DFT results

cubic Mn$_{6}$AlGaC$_{2}$ [Fm-3m, cubic], +1.6% [111] uniaxial strain | r2SCAN | total magnetic moment per atom 1.7 μB/atom
VMoO5 [P4/n], -2.4% biaxial strain in the (001) plane | LDA | total magnetic moment per atom 0.1 μB/atom
FeOCl, sheet | PBEsol (remark: not the ground state) | total magnetic moment per atom 1.3 μB/atom
CdMn2Te3 [P3m1], +1% uniaxial strain along [0001] | PBEsol | total magnetic moment per atom 0.0 μB/atom